Computed values

When neutral O in an interstitial position in Mg2Ru2P [C2/m] (supercell size: 30 atoms) is calculated with AM05, the D(E) averaged from about 0.4 eV below to about 0.4 eV above E_F is 0.414 states/eV per atom.

We ran r²SCAN on Na substituting for Hf in Hf2Si [I4/mcm] (1 in 16) and found that its unit-cell edge length a is 6.566 Å, its lattice parameter c is 5.188 Å, its average distance from the dopant site to its 15 nearest neighbors is 3.203 Å and its relative change in volume per atom is 0.961 %.

We ran EV93 on the Sc4Pt2Ag(0001) surface [R-3m] (t_film = 14.8 Å) and found that its electron work function is 2.3 eV.

We ran r²SCAN on Mn2SeSO8 [Amm2] and found that its crystal density is 3.843 g/cm^3, its average nearest-neighbor distance ⟨d_NN⟩ is 1.650 Å, its unit-cell edge length a is 6.784 Å, its unit cell dimension b is 5.443 Å, its lattice parameter c is 8.167 Å and its S–neighbour distance averaged over the 4 closest atoms is 1.480 Å.

When the (010) facet of CaAl2O4 (calcium monoaluminate) [P21/m] (t_film = 5.7 Å) is calculated with PET-OMat-S (machine-learned potential), the surface energy is 0.9 J m⁻².

We ran PBEsol on a substitutional Fe impurity at the Nb site (site 2 of 2) in a sheet of Nb2Mo3Se10 (on 1 of 4 sublattice sites) and found that its unit-cell edge length a is 3.293 Å, its unit cell dimension b is 14.36 Å, its vertical distance between the top and bottom atoms is 3.434 Å, its average distance from the dopant site to its 6 nearest neighbors is 2.411 Å and its ΔA_atom/A_atom is -2.108 %.

When a substitutional Rh impurity at the Co site (next to 5 Hf and 2 Zr) in Hf3ZrCo2 [Pmc21] (on 1 of 8 sublattice sites) is calculated with r²SCAN, the unit-cell edge length a is 4.409 Å, the unit cell dimension b is 7.820 Å, the lattice parameter c is 6.370 Å, the average distance from the dopant site to its 7 nearest neighbors is 2.732 Å and the relative change in volume per atom is 1.246 %.

We ran HSEsol on the SrCoSi(100) surface [P4/nmm] (t_film = 5.8 Å) (remark: doubtful: it includes the strain energy of another functional's geometry) and found that its surface energy is 1.3 J m⁻².

We ran r²SCAN on a substitutional Cu impurity at the Zn site (8-fold site) in Ca5Zn3 [Fmmm] (on 1 of 12 sublattice sites) and found that its D(E) averaged from about 0.4 eV below to about 0.4 eV above E_F is 0.794 states/eV per atom.

When the Mg5In6Ga(001) surface [Immm] (t_film = 13.5 Å) is calculated with HSE06, the electron work function is 4.0 eV.

We ran HSE06 on a neutral Ni-on-Ca antisite in CaLaNi4In2 [Pmm2] (32-atom cell) and found that its D(E) averaged from about 0.4 eV below to about 0.4 eV above E_F is 0.512 states/eV per atom.

When the Mg4YCu2(10-11) surface [R-3m] (t_film = 8.1 Å) is calculated with r²SCAN, the D(E) averaged from about 0.2 eV below to about 0.2 eV above E_F is 0.548 states/eV per atom.

We ran r²SCAN on a neutral vacant C site (site 3 of 3) in Sn3Si4C3 [P1] (supercell size: 30 atoms) and found that its largest displacement of a host atom is 0.406 Å.

When the Nb5W3(110) surface [P4/mmm] (t_film = 9.1 Å) is calculated with r²SCAN, the electron work function is 4.6 eV.

When the W6Ni7(10-11) surface [R-3m] (t_film = 12.1 Å) is calculated with HSE06 (remark: doubtful: it includes the strain energy of another functional's geometry), the surface energy is 3.2 J m⁻².

We ran LDA (VWN) on Mn3CoAl4 [P4/mmm] and found that its D(E) averaged from about 0.4 eV below to about 0.4 eV above E_F is 0.577 states/eV per atom, its spin polarization around the Fermi energy is -29.84 % and its max. atomic spin moment m_s is 2.349 μ_B.